Computed values

Within rev-vdW-DF2//r2SCAN+rVV10, SiMe(OMe)3 adsorbed on hydroxylated α-Al2O3(0001), with 15.3 bridging OH per nm² (coverage 0.73 per nm², intact) (remark: not checked against measurements) is found to have an adsorption energy (negative if bound) of -0.78 eV.

Within CCSD(T)-corrected RPA+rSE//r2SCAN+rVV10, adsorbed MoOCl4 on a dried amorphous SiO2 surface having strained, exposed Si atoms and 1.4 free OH groups per nm² (molecular adsorbate, areal density 0.69 nm⁻²) (remark: not checked against measurements; one small patch, and a learned potential made the glass; the surface is metastable, as it has a lower form; at best metastable, as a reacted form is lower in r2SCAN+rVV10) is found to have an adsorption energy (negative if bound) of -0.82 eV.

Within HSE06-D3//r2SCAN+rVV10, Zr(NMe2)4 adsorbed on β-Si3N4(0001) with 6.0 F and 6.0 NH per nm² (molecular adsorbate, areal density 0.67 nm⁻²) (remark: not checked against measurements; at best metastable, as a reacted form is lower in r2SCAN+rVV10) is found to have an adsorption energy (negative if bound) of -0.76 eV.

Within RPBE-D3//r2SCAN+rVV10, SiH3(NMe2) adsorbed on fluorinated monoclinic HfO2(-111), with 18.3 F per nm² (molecular adsorbate, areal density 0.76 nm⁻²) (remark: not checked against measurements; the surface is metastable, as it has a lower form; a bond of the surface opens) is found to have an adsorption energy (negative if bound) of -0.35 eV.

HCN adsorbed on Al/Sc-terminated Al3Sc(111) was studied in rev-vdW-DF2 (remark: this method missed its lab check), where its adsorption energy (negative if bound) equals -1.74 eV and its formation energy (against CH4(g), NH3(g) and H2(g)) equals 1.47 eV.

Within RPBE-D3//r2SCAN+rVV10, ClF3 on Si(111) whose top Si atoms each carry one H (molecular adsorbate, areal density 0.87 nm⁻²) (remark: not checked against measurements; at best metastable, as a reacted form is lower in r2SCAN+rVV10) is found to have an adsorption energy (negative if bound) of -0.31 eV.

Within rev-vdW-DF2, CpH adsorbed on bare NiSi(010), in the setting Pnma, whose b is the shortest axis (molecular adsorbate, areal density 0.89 nm⁻²) (remark: not checked against measurements; the thin slab distorts; the surface is metastable, as it has a lower form) is found to have an adsorption energy (negative if bound) of -2.31 eV.

CH3CH2CH3 on Si-terminated tetragonal WSi2(112) was studied in rev-vdW-DF2 (remark: this method missed its lab check), where its adsorption energy (negative if bound) equals -0.32 eV and its formation energy (against CH4(g) and H2(g)) equals 1.01 eV.